With PBEsol, we obtain for Si: the Si(001) surface with 1 Ge and 3 H added, structure 56fc4d an energy difference ΔE with respect to the starting configuration of -0.37 eV.